zinc-blende GaP in F-43m, No. 216, phosphorus–gallium divacancy, charge -1, spin 1/2, about Cs symmetry, nucleus: P with 4 Ga at 2.36 to 2.37 Å, 5.84 Å from the atom with the most spin, mean of 2 alike
functional: HSE06 hybrid DFT
remark: this charge is never the stable one; the isotropic part lacks core polarization
³¹P A-tensor principal component of least magnitude: 20.7 MHz
intermediate-magnitude principal value of the ³¹P hyperfine tensor: 21.1 MHz
largest-magnitude principal value of the ³¹P hyperfine tensor: 28.7 MHz

ZB InP, missing In atom, charge -1, spin 1, about C2v symmetry, nucleus: P with 3 In at 2.56 Å, with the most spin, mean of 2 alike
functional: HSE06 hybrid DFT
remark: a lower, rearranged state exists; the ground state is unsure; the isotropic part lacks core polarization
³¹P A-tensor principal component of least magnitude: 29.5 MHz
intermediate-magnitude principal value of the ³¹P hyperfine tensor: 31.2 MHz
largest-magnitude principal value of the ³¹P hyperfine tensor: 382 MHz

corundum (Al2O3), P incorporated on the O sublattice, charge 0, spin 1/2, about C2 symmetry, nucleus: P with 4 Al at 2.12 to 2.24 Å, part of the defect and with the most spin
functional: HSE06 hybrid DFT
remark: the isotropic part lacks core polarization
³¹P A-tensor principal component of least magnitude: -167 MHz
intermediate-magnitude principal value of the ³¹P hyperfine tensor: -169 MHz
largest-magnitude principal value of the ³¹P hyperfine tensor: 640 MHz

α-quartz SiO2 in P3_221, No. 154, H interstitial neighboring P incorporated on the Si sublattice, charge +1, spin 1/2, about C1 symmetry, nucleus: P with 3 O at 1.51 to 1.55 Å, part of the defect and with the most spin
functional: HSE06 hybrid DFT
remark: this charge is never the stable one; the isotropic part lacks core polarization
³¹P A-tensor principal component of least magnitude: 2410 MHz
intermediate-magnitude principal value of the ³¹P hyperfine tensor: 2412 MHz
largest-magnitude principal value of the ³¹P hyperfine tensor: 2973 MHz

beta-Ga2O3 in C2/m, P on O's site, charge +2, spin 1/2, on the O site with 3 Ga at a mean 1.91 Å, about C1 symmetry, nucleus: P with 1 O at 1.64 Å and 2 Ga at 2.24 to 2.38 Å, part of the defect and with the most spin
functional: HSE06 hybrid DFT
remark: this charge is never the stable one; the isotropic part lacks core polarization
³¹P A-tensor principal component of least magnitude: -61.2 MHz
intermediate-magnitude principal value of the ³¹P hyperfine tensor: -74.9 MHz
largest-magnitude principal value of the ³¹P hyperfine tensor: 666 MHz

β-Si3N4, O interstitial neighboring P incorporated on the Si sublattice, charge 0, spin 1/2, about Cs symmetry, nucleus: P with 1 O at 1.49 Å and 3 N at 1.66 to 1.69 Å, part of the defect, 3.0 Å from the atom with the most spin
functional: HSE06 hybrid DFT
remark: the isotropic part lacks core polarization
³¹P A-tensor principal component of least magnitude: 0.81 MHz
intermediate-magnitude principal value of the ³¹P hyperfine tensor: -1.60 MHz
largest-magnitude principal value of the ³¹P hyperfine tensor: -1.98 MHz